Within r2SCAN meta-GGA, Br at the coincidence boundary between Cu (111) and Ru (0001) (one impurity atom per 0.72 nm², near-coincidence match of 13:12 surface cells, in-plane rotation 16.1°, misfit accommodated by straining the ruthenium -2.7% and -2.7%) (remark: not checked against measurements; an idealized interface, with no sites tried inside the Ru; the conductor would break within itself first) is found to have a free-surface segregation energy from a substitutional site in bulk Cu (negative if bound) (solute on the Ru fracture surface) of -4.49 eV.